Simulation summary

compound & symmetry & method & real part ε$_{1}$ of the complex permittivity for 633 nm light & imaginary part of the dielectric function at 633 nm \\
\hline
CaPd$_{4}$In$_{3}$ & No. 123 & r2SCAN & -3.3 & 11 \\
Mg$_{4}$AlB$_{10}$ & No. 191 & r2SCAN & -3.4 & 5.6 \\